First-principles data

We ran RPBE//rev-vdW-DF2 on the reaction OH* → H* + O* on Sc/Si-terminated ScSi(010) (axes c < a < b) (remark: not checked against measurements; the program warned about an electronic state) and found that its reaction energy relative to isolated adsorbed species, without coadsorbate interactions is -0.13 eV. We ran HSE06+rVV10 on r2SCAN+rVV10 geometries on lone Pd adatom on a suspended h-BN sheet, one layer thick, with one SW defect (adsorbed from above, 72-atom sheet supercell) (remark: the atom heals the defect) and found that its energy of the highest occupied state referenced to the atom-side vacuum level is -5.41 eV and its ε_LUMO relative to E_vac on the atom's side is -2.30 eV. When the gas-phase silylation Ta((CH3)3CN)(N(CH3)2)3 + SiH4 → Ta((CH3)3CN)(N(CH3)2)2(SiH3) + HN(CH3)2 is calculated with ωB97X-D3(BJ), the distance between the newly bonded Ta and Si atoms in the first product is 2.63 angstrom, the Ta-Si Mayer BO (bond formed, product 1) is 0.94, the q_Hirshfeld(Ta) in product 1 is 0.56 e, the length of the newly formed H–N bond in the second product is 1.01 angstrom and the second-product Mayer bond order for the newly created H–N bond is 0.98. When a substrate-free HfO₂ film with a thickness of 8 cation layers, cut parallel to the (110) plane of the polar Pca21 crystal (bulk spontaneous polarization along [001], 2×1 surface supercell, clean faces) is calculated with r2SCAN+rVV10 (remark: not checked against measurements), the avg. bond length of surface O (CN = 2) is 2.00 angstrom, the ⟨q_Bader⟩ of surface O_2c is -1.26 e, the avg. bond length of surface O (CN = 3) is 2.10 angstrom and the ⟨q_Bader⟩ of surface O_3c is -1.31 e. When wurtzite Al₀.₇₅Sc₀.₂₅N co-doped with Ca (8.33% of cation sites) and Hf (8.33% of cation sites) (zero stress, one Al₂₈Sc₁₂Hf₄Ca₄N₄₈ special quasirandom structure (SQS), single-domain) is calculated with PBEsol (remark: the same calculation in r2SCAN+rVV10 missed its lab check), the piezoelectric coefficient d33 is 39.9 pm/V, the piezoelectric coefficient d31 is -14.5 pm/V, the piezoelectric coefficient d15 is -2.9 pm/V and the substrate-clamped piezoelectric response d33,f along c is 17.24 pm/V. When tungsten replacing yttrium in yttrium aluminum nitride YAl₃N₄ (space group #8) (ordered alloy) is calculated with DD-RSH-CAM (remark: spin-orbit coupling matters here, and is left out; less sure for a partly filled d or f shell), the triple donor level (+3/+2) above Ev is 2.02 eV, the triple donor level (+3/+2) below Ec is 2.25 eV, the double donor level (+2/+1) above Ev is 2.66 eV, the double donor level (+2/+1) below Ec is 1.61 eV, the donor level (+1/0) above Ev is 3.43 eV and the donor ionization energy (+1/0) is 0.84 eV. We ran B2GP-PLYP-D3(BJ)//ωB97X-D3(BJ) on the gas-phase dissociative electron attachment e⁻ + IrCp(CO)(SMe2) → IrCp(CO)⁻ + Me2S (remark: not checked against measurements) and found that its thermochemical threshold at 0 K is 0.68 eV. When an O atom (neighbours Ga at 1.94 Å (which has 6 O), In at 2.06 Å (6 O), In at 2.12 Å (6 O)) in amorphous ternary oxide containing indium and gallium in a mole ratio of 3 to 1 (defect-free quenched configuration #4, spectral broadening 1 eV, measured ZnO peak used as the energy calibration standard) is calculated with r2SCAN with half a core hole (remark: such values missed their lab check; a learned potential made the glass), the energy of the 5th of 5 peaks in the oxygen K-edge X-ray absorption spectrum is 543.3 eV. We ran rev-vdW-DF2//r2SCAN+rVV10 on the reaction Al* + 3 F* + Hacac(g) → Al vacancy + AlF2(acac)(g) + HF(g) at a top Al atom (originally bonded to 3 O and 3 F) on fluorinated α-Al2O3(0001), with 15.3 F per nm² (1.37 nm² cell) (remark: r2SCAN+rVV10 missed its lab check on which materials etch) and found that its overall reaction energy per atom removed is 2.97 eV. We ran LAK + defect scattering theory on La on W's site in W (space group Im-3m) (remark: spin-orbit coupling would change it) and found that its residual resistivity per atomic percent in the dilute limit is 10.3 μΩ cm per at.%. We ran r2SCAN on a Zn atom (neighbours O at 1.97, 1.98, 2.01 and 2.02 Å; nearest metal Zn at 2.89 Å; 5.1 Å from the defect) at an O vacancy holding one H (charge 0; as H on metal; the missing O was bonded to 2 Ga and 1 Zn; nearest metals Ga at 1.9 Å, Zn at 2.5 Å, Ga at 2.7 Å, Zn at 3.1 Å and Zn at 3.2 Å) in amorphous In-Ga-Zn-O (In:Ga:Zn = 1:1:2) (remark: not checked against measurements; a learned potential made the glass; the isotropic part lacks core polarization; this form is never the stable one in HSE06) and found that its zinc-67 isotropic hyperfine constant is 20.3 MHz, its ⁶⁷Zn hyperfine coupling Axx (smallest-magnitude principal value) is 19.2 MHz, its principal ⁶⁷Zn HFCC (middle in magnitude) is 19.5 MHz and its zinc-67 principal hyperfine parameter A of largest magnitude is 22.1 MHz. We ran rev-vdW-DF2 on a parallel bilayer of HfS2 midway between AbC AbC and AbC BcA stacking (sites lettered from the bottom, anions in capitals) (remark: not checked against measurements; sensitive to the choice of valence shells) and found that its E_rel (reference: AbC AbC stacking) is 26.00 meV per unit cell and its interlayer separation measured between the facing planes of atoms is 3.103 angstrom.